According to r2SCAN meta-GGA, the vacancy–phosphorus complex (VN–PN) in wurtzite gallium nitride (charge -1, Cs symmetry, atom: the defect's P, with 4 Ga as neighbours) has an on-site force constant along the stiffest axis (all other atoms fixed) of 20.1 eV/Å², an on-site force constant along the intermediate principal axis (all other atoms fixed) of 18.7 eV/Å² and a smallest eigenvalue of the on-site force-constant matrix with all other atoms held fixed of 18.2 eV/Å².